DFT results

| Formula | Space group | Case | Method | Remark | E_vac − E_CBM [eV] | lab value |
|---|---|---|---|---|---|---|
| InGa2P3 | Cmc21 | (110) surface, 11.7 Å film | PBE | - | 3.8 | - |
| SnO (tin monoxide) | - | 2D sheet | PBEsol | - | 2.9 | - |
| orthorhombic LaScO3 | Pnma | (100) surface, 8.6 Å film | B3LYP | - | 1.6 | - |
| InGaPSb | P3m1, No. 156 | (11-20) face, 4.2 Å thick | PBEsol | - | 3.7 | - |
| LaTaO4 | C2/m | (001) surface, 14.2 Å film | revPBE | - | 2.4 | - |
| WMoS3Se | Cm | sheet, 1 layer | PBE+D3(BJ) | doubtful | 4.1 | - |
| ZrO2 | Pca21 | (100) surface, 5.3 Å film | PBE | - | 3.7 | ZrO2 (phase not stated): electron affinity 2.07 eV |
| Mo2S2SeTe | - | 2D sheet | PBEsol | doubtful | 3.5 | - |